First-principles data

According to PBEsol, the (110) face of PdRuYLa in F-43m, no. 216 (7.4 Å film) has a density of states within about 0.2 eV of the Fermi energy of 0.636 states/eV per atom.
At the DD-r2SCANH level, Hg(B) in LiK2BO3 in C2, no. 5 (1 in 4) shows a theoretical energy separation between the highest filled and lowest empty states of 4.936 eV, a M_tot per cell of 1 Bohr magnetons and a highest spin magnetic moment among all atomic sites of 0.758 Bohr magnetons.
According to PBEsol, a thin film exposing the (110) face of PdBaS2 (about 11 Å thick, with Pb for the outermost Ba) has an ionization potential of 4.79 eV.
According to HSE06, Ti substituting for V (13-fold site) in a sheet of V3S2 (6.67% Ti) has a density of states within about 0.4 eV of the Fermi energy of 0.494 states/eV per atom.
According to HSE06, MgPo in F-43m, no. 216 has a theoretical bandgap of 1.82 eV.
At the r2SCAN+SOC level, the (0001) face of AuPd3Sb8 in R-3, no. 148 (7.5 Å film) shows a work function φ of 4.71 eV.
At the r2SCAN-L level, AgZn2AlS4 in I-42m shows a V/N of 20.4 Å^3/atom.
At the vdW-DF3-opt1 level, the (11-20) face of Ga2Au2HfBa in P-6m2, no. 187 (8.9 Å film) (remark: doubtful: it includes the strain energy of another functional's geometry) shows a surface energy of 1.33 J/m^2.
At the r2SCAN level, Ga2Y2Se in R-3m, no. 166 shows a V/N of 22.3 Å^3/atom.
At the PET-OMat-S (machine-learned potential) level, AlAg3Au4 in P4/mmm, no. 123 shows a V/N of 17.5 Å^3/atom.
According to PET-OMat-S (machine-learned potential), Cu(Ni) in NiFe7 in P4/mmm, no. 123 (1 in 4) has an energy of substitution of 0.46 eV.
At the r2SCAN level, rhombohedral In2O3 shows a theoretical widest band gap in the vicinity of the Fermi level of 1.798 eV and a theoretical energy separation between the highest filled and lowest empty states of 1.798 eV. Experimentally, it has an optical gap of 3.7 eV (corundum (α)).
According to r2SCAN+D3(BJ)-ATM, the (010) surface of HfTi2GeO8 in Immm (9.7 Å film) has an ionization potential of 7.56 eV.
At the LDA level, V(Se)× (next to 1 Cd and 3 Hg) in HgCd6S5Se2 in R3m, no. 160 (42-atom cell) shows a theoretical widest band gap in the vicinity of the Fermi level of 0.501 eV and a theoretical energy separation between the highest filled and lowest empty states of 0.501 eV.
According to r2SCAN, the (110) face of Ni2Co2Fe in I4mm, no. 107 (3.5 Å film) has a work function φ of 4.61 eV.
According to OFR2, the (100) face of AlAgS2 in Pna2_1, no. 33 (9.9 Å film) (remark: doubtful: it includes the strain energy of another functional's geometry) has a surface energy of 0.53 J/m^2.
According to LDA, the (100) surface of Y8Ag2Ga in C2/m (8.4 Å film) (remark: doubtful: it includes the strain energy of another functional's geometry) has a surface energy of 1.40 J/m^2.
According to SevenNet-0 (machine-learned potential), GeSiO4 in Pmmm has a V/N of 8.9 Å^3/atom.
According to r2SCAN, NiFeMn2Ge2 in Amm2, no. 38 has a density of states within about 0.4 eV of the Fermi energy of 0.517 states/eV per atom, a spin polarization ratio near the Fermi energy of -22.99 % and a highest spin magnetic moment among all atomic sites of 3.605 Bohr magnetons.
According to LAK, Re(W) in WHfSi in Pnma, no. 62 (1 in 8) (remark: doubtful: it includes the strain energy of another functional's geometry) has an energy of substitution of -0.09 eV.
At the r2SCAN level, Zn2BeSe2Te in P3m1, no. 156 shows a V/N of 22.7 Å^3/atom.
According to HSE06, Y(Sn)× in SnAl4Y in F-43m, no. 216 (48-atom cell) has a density of states within about 0.4 eV of the Fermi energy of 0.457 states/eV per atom.
According to PBEsol+DMFT, FeLa in R-3m, no. 166 has a theoretical bandgap of 0.00 eV.
At the PBEsol level, V(Mn)× in Cu2Rh5Mn in I4/mmm, no. 139 (32-atom cell, from the pure elements) (remark: doubtful: it relaxed to a cell whose proportions differ from the given one's by over 8%) shows a formation energy of 2.78 eV.
According to r2SCAN, V(Zr)× in Pd6ZrSc in P4/mmm, no. 123 (32-atom cell, from the pure elements) (remark: doubtful) has a formation energy of 5.06 eV.
According to LDA, SnGeTe2S2 in C2 (remark: doubtful: the gap is so narrow that the bands may be inverted) has an electron band mass of 0.24 m₀.
According to MACE-MPA-0 (machine-learned potential), Vac(Ti)× (site 2 of 2) in CrV2Ti2C5 in R3m, no. 160 (40-atom cell, from the pure elements) has a formation energy of 6.07 eV.
At the HSE06+D3(BJ) level, a 2D slab of VZrHfS6 in Cm, no. 8 (2 layers) shows a highest spin magnetic moment among all atomic sites of 1.070 Bohr magnetons.
At the optPBE-vdW level, Cu(Zn) in ZnSc2O4 in Fd-3m, no. 227 (1 in 4) shows an energy of substitution of 2.67 eV.
At the r2SCAN level, AuZn in P213 shows a lattice constant a of 5.027 Å, a ρ_calc of 13.72 g/cm³, a ⟨d_NN⟩ of 2.665 Å and a minimum distance between any two atoms of 2.665 Å.
At the mTASK level, Te(Se) in perovskite CuSeO3 (12.5% Te) shows a M_tot per cell of 7.978 Bohr magnetons and a highest spin magnetic moment among all atomic sites of 0.692 Bohr magnetons.
At the MACE-MPA-0 (machine-learned potential) level, Pt7MnGe2 in I4/mmm, no. 139 shows a softest optical mode frequency at q = 0 (negative if unstable) of 59.12 cm-1.